DFT results

crystal, symmetry, case, method, remark, surface formation energy [J/m²]
Cd₂HgSTe₂, Imm2, "(010) facet, 8.9 Å thick layer", DFT (PBEsol), -, 0.24
MgZn₂O₃, Cmc2₁, "(010) facet, 17.0 Å thick layer", SevenNet-l3i5 (machine-learned potential), -, 0.87
monoclinic indium germanate, -, "(110) facet, 15.9 Å thick layer", DFT (PBE), -, 0.77
MnS2, Pa-3, "(001) surface, 10.9 Å film", DFT (PBEsol), -, 1.19
Ta₃As₂P, Imm2, "(010) facet, 10.2 Å thick layer", DFT (PBEsol), -, 2.84
TiRuNiGa, P4mm, "(110) facet, 6.5 Å thick layer", DFT (PBE), doubtful: it includes the strain energy of another functional's geometry, 1.55
PtNi4, C2/m, "(100) surface, 10.8 Å film", DFT (PBEsol), -, 2.31
GaAlNP, P3m1, "(11-20) surface, 5.2 Å film", PET-MAD-S 1.6 (machine-learned potential), -, 0.74
YIn2N3, Immm, "(001) surface, 10.0 Å film", vdW-DF-C09, -, 2.32
CoPdSi₂, P2₁, "(100) facet, 13.8 Å thick layer", MACE-MPA-0 (machine-learned potential), -, 1.10
hexagonal tantalum disilicide, -, "(0001) facet, 6.6 Å thick layer", PET-OMAD-S (machine-learned potential), -, 2.28
NiAl, R-3m, "(10-10) surface, 5.5 Å film", EAM (force field), -, 1.79